Simulation summary

ωB97M-V/SMD//B3LYP-D4 gives the wet-etch step in which aqueous F⁻ together with NH4⁺ breaks the Si-Ge bond of SiH2(OH)-GeH3 (cluster model for SiGe) (3 additional explicit water molecules, 1 M preassociated etchant, associative pathway) (remark: this method missed its lab check; ωB97M-V's barriers for Ge and SiGe are far above those from measured etch rates) a gas-phase electronic part of the Gibbs energy barrier at 25 °C of -23.9 kJ/mol, a continuum solvation part of the Gibbs energy barrier at 25 °C of 2.7 kJ/mol, a zero-point part of the Gibbs energy barrier at 25 °C of 8.4 kJ/mol, a thermal enthalpy part of the Gibbs energy barrier at 25 °C of 0.6 kJ/mol and an entropic (-TΔS) part of the Gibbs energy barrier at 25 °C of 49.7 kJ/mol.
PBEsol predicts that Ni at a Σ = 5 (001) twist boundary in bcc Mo (area per solute atom of 0.99 nm²) (remark: the same calculation in r2SCAN missed its lab check) has a segregation energy from a substitutional site in bulk Mo (negative if bound) (most stable site) of -1.19 eV.
HSE06 on r²SCAN+rVV10 geometries gives SnSSe/SnSe2 heterobilayer (top/bottom) in AbC/AcB stacking, upper layer Se-Sn-S bottom to top (sites labeled bottom to top, uppercase for anions and lowercase for cations, strained to the same lattice parameter) (remark: not checked against measurements) a calculated band gap of 1.38 eV.
HISS predicts that a-In-Ga-Mg-O (In:Ga:Mg = 1:1:1) containing an H_i defect (realization no. 3 of the 154-atom cell, electron chemical potential at the CBM, atomic reference ½H2) (remark: a learned potential made the glass; not checked against measurements) has a formation energy at the most stable site (charge +1) of -0.30 eV and a formation energy at the most stable site (charge -1, counting only the hydride at -1) of 0.17 eV.
r²SCAN+rVV10 predicts that the reaction N2H4 → NHNH2* + H* (dissociative adsorption) on bare TiN(100) (1.16 nm² cell) (remark: its electronic state is in doubt) has a Bader charge of the reacting Ti atom at the transition state of 1.91 e and a Bader charge of the reacting H atom at the transition state of 0.47 e.
harmonic transition-state theory on RPBE//rev-vdW-DF2 gives the reaction SiH3CH3* → CH3* + SiH3* on Si-terminated NiSi2(111) precovered with 5.2 CH2CHCH2 per nm² (1.15 nm² cell) (remark: the layer has a lower arrangement that the search missed; the barrier may be too high, as the path starts above the reactants' lowest state; the layer rearranges into a higher form than its reference, and a lower one may exist; the search may have missed a lower arrangement of the layer) a log10 of the reaction probability per collision from the gas (300 °C, if the layer doesn't block it) of -41.8.
r2SCAN predicts that Ba on Zr's site in ZrO2 (space group Pca21) (remark: this charge state isn't settled) has a distance from the Ba atom to its nearest neighbour, O (charge 0) of 2.46 Å and a displacement of the Ba atom from the lattice site (charge 0) of 0.47 Å.
RPBE on r²SCAN+rVV10 geometries gives a polar Pca2_1 Hf0.5Zr0.5O2(111) slab between the (0001) faces of two ruthenium electrodes shorted together (6 cation planes thick, ordered alloy, hcp Ru strained to fit the film, abrupt single-domain model, polarization counted from cubic fluorite, with Sr in place of all the outermost cations and 1 O removed for each outermost cation at its top interface, polarized toward the top interface) (remark: the same calculation in HSE06 missed its lab check; rough, as the potential in the film isn't linear) an electron barrier (interface that the polarization points away from) of 1.47 eV, an electron barrier (interface that the polarization points toward) of 2.51 eV, a hole barrier (interface that the polarization points away from) of 2.74 eV and a hole barrier (interface that the polarization points toward) of 1.70 eV.
TASK on r²SCAN geometries predicts that Fd-3m diamond doped to a level of 5.5×10²¹/cm³ by replacing 3.12% of its C with B (neutral dopants on a regular lattice, r2SCAN cell of the dopant-free crystal, SOC off) (remark: not checked against measurements) has a number of free holes per dopant of 1.
r2SCAN predicts that an In atom (bonded to 6 O; 2.41 Å from the defect) at interstitial H (charge +1; as a hydroxyl; nearest metals In at 2.4 Å, In at 2.6 Å, In at 2.6 Å, In at 2.8 Å and In at 2.9 Å) in non-crystalline In-Ga oxide of metal composition In:Ga = 3:1 (remark: not checked against measurements; a learned potential made the glass; without the cell's charged background, about 0.2 eV higher per unit of positive charge; with the core hole its sign may differ) has an initial-state In 1s binding-energy shift (relative to its element's mean in the defect-free film) of 0.64 eV and an initial-state In 1s binding-energy shift (relative to the same atom without the defect) of 0.18 eV.
r2SCAN gives vacancy-mediated carbon diffusion on the oxygen sublattice in cubic Y2O3 (space group Ia-3) (path: the lowest for long-range travel, charge -2) (remark: a rival form or path lies close; a doubtful electronic state; not checked against measurements) a migration volume (positive if pressure raises the barrier) of 5.4 Å³, a slope of the migration barrier with tensile biaxial strain in the (001) plane (minimum over orientations) of -137 meV/%, a slope of the migration barrier with tensile biaxial strain in the (001) plane (maximum over orientations) of 33 meV/%, a slope of the migration barrier with tensile strain under uniaxial stress along [110] (minimum over orientations) of -106 meV/% and a slope of the migration barrier with tensile strain under uniaxial stress along [110] (maximum over orientations) of 56 meV/%.
ωB97M-V/C-PCM//B3LYP-D4 gives the aqueous cleavage of the Si-H bond of Si(OSiH3)3-H (a cluster model of silicon's native oxide) by HF with acetic acid (3 additional explicit water molecules, 1 M preassociated etchant, associative pathway) (remark: this method missed its lab check) a Gibbs energy of the reactant complex relative to the separated reactants (25 °C) of 36.6 kJ/mol.